{"formula": "an O vacancy near the interface of HfO2/SiO2 on Si(001)", "case": "4.6 Å into the amorphous HfO2 from interface 3, the second interface of SiO2 with HfO2, at a site bonded to 3 Hf", "xc": "TASK", "remark": "one site in one model; shallow levels aren't counted; includes a wider rearrangement of the stack; a lower structure may be missing", "stable charge state at the Si VBM [e]": 2, "stable charge state with the Fermi level at the conduction band minimum of Si [e]": 0.00}
{"formula": "interstitial H atom close to the interface between SiO2 and Si(001) (model no. 2)", "case": "depth 7.0 Å in Si (interface 2), bonded to 2 Si in charge state +1 and to 1 Si in charge state -1", "xc": "r²SCAN", "remark": "one site in one model; shallow levels aren't counted; its depth differs with its charge", "stable charge state at the Si VBM [e]": 1, "stable charge state with the Fermi level at the conduction band minimum of Si [e]": -1}
{"formula": "near-interface Si vacancy in HfO2/Si(001)", "case": "1.6 Å into the Si from interface 2, the lower (001) face of Si against HfO2, at a site bonded to 4 Si", "xc": "r²SCAN", "remark": "one site in one model; shallow levels aren't counted; the defect moves or rebonds away from this site; includes a wider rearrangement of the stack; a charge may be bound only by the small cell", "stable charge state at the Si VBM [e]": 2, "stable charge state with the Fermi level at the conduction band minimum of Si [e]": -1}
{"formula": "Si4O5N2 on Si(001)", "case": "Si dangling bond (backed by three Si, a centre of the Pb family) with B in place of the Si near the interface, 0.9 Å into the Si from interface 1", "xc": "TASK", "remark": "one site in one model; shallow levels aren't counted", "stable charge state at the Si VBM [e]": 0.00, "stable charge state with the Fermi level at the conduction band minimum of Si [e]": -1}
{"formula": "N vacancy close to the Si(001)/Si3N4 interface", "case": "depth in a-Si3N4 = 2.1 Å, relative to interface 1", "xc": "TASK", "remark": "one site in one model; shallow levels aren't counted; a lower state of another sort isn't counted", "stable charge state at the Si VBM [e]": 1, "stable charge state with the Fermi level at the conduction band minimum of Si [e]": 0.00}
{"formula": "interstitial H near the interface of ZrO2/SiO2 on Si(001)", "case": "0.3 Å into the amorphous SiO2 from interface 4, the lower (001) face of Si against SiO2, bonded to 1 O at charge +1, bonded to 1 Si at charge -1", "xc": "HISS", "remark": "one site in one model; shallow levels aren't counted; its depth differs with its charge", "stable charge state at the Si VBM [e]": 1, "stable charge state with the Fermi level at the conduction band minimum of Si [e]": -1}
{"formula": "near-interface Si vacancy in Si2N2O/Si(001)", "case": "7.8 Å into the Si from interface 1, at a site bonded to 4 Si", "xc": "HISS", "remark": "one site in one model; shallow levels aren't counted; a nearby site is lower; a lower state of another sort isn't counted", "stable charge state at the Si VBM [e]": 2, "stable charge state with the Fermi level at the conduction band minimum of Si [e]": -2}
{"formula": "vacant O site near the interface of the Hf0.5Zr0.5O2/SiO2 stack on the (001) face of Si", "case": "1.1 Å into the amorphous Hf0.5Zr0.5O2 from interface 2, the first interface of SiO2 with Hf0.5Zr0.5O2, at a site bonded to 1 Hf + 2 Zr", "xc": "HISS", "remark": "one site in one model; shallow levels aren't counted; a lower structure may be missing", "stable charge state at the Si VBM [e]": 2, "stable charge state with the Fermi level at the conduction band minimum of Si [e]": 0.00}